Within r2SCAN meta-GGA, Mg4PtZn2 in #166 is found to have a mean Bader charge (Mg) of 1.52 e, a mean Bader charge (Pt) of -2.75 e and a mean Bader charge (Zn) of -1.66 e.
In2UBr4F2 in #12 was studied in r²SCAN+rVV10, where its mean Bader charge (In) equals 0.78 e, its mean Bader charge (U) equals 2.47 e, its mean Bader charge (Br) equals -0.66 e and its mean Bader charge (F) equals -0.69 e.